DFT results

When SbSF in Pnma, No. 62 is calculated with rVV10, the volume is 19.3 Å³ per atom.

We ran revPBE0 on CdB2GeO6 in R-3, No. 148 and found that its lowest optical phonon at the zone centre (negative if imaginary) is 132.3 cm⁻¹.